The reaction Si-H + CH3OH → Si-OCH3 + H2 of one molecule with one Si-H bond in hydrogenated amorphous silicon, with 10% H (modelled as H12Si108) (at one 1.5 Å bond picked for a low transition state, with the attacked Si bonded to H at 1.50, Si at 2.35, Si at 2.45 and Si at 2.49 Å, and the leaving H to 1 Si) was studied in transition-state theory on r2SCAN+rVV10 (remark: not checked against measurements; a learned potential made the glass; other bonds change too; some cells of the glass have a lower form; may be several orders of magnitude too high; counted from a lower form of the glass; no tunnelling or back reaction), where its log10 of the reaction rate per bond in s⁻¹ at 25 °C, in equilibrium with the gas at 1 bar equals -16.8. Within transition-state theory on r2SCAN+rVV10, the reaction Si-O + H2S → Si-SH + H-O of one molecule with one Si-O bond in Si2N2O with an amorphous structure (representative scissile bond of 1.64 Å, attacked Si center bearing 1 O and 3 N, departing O 2-fold coordinated by Si with a bond angle of 114°) (remark: not checked against measurements; a learned potential made the glass; other bonds change too; may be several orders of magnitude too high; the highest of 2 saddles; the attacked bond doesn't fully break; no tunnelling or back reaction) is found to have a log10 of the reaction rate per bond in s⁻¹ at 25 °C, in equilibrium with the gas at 1 bar of -56.7.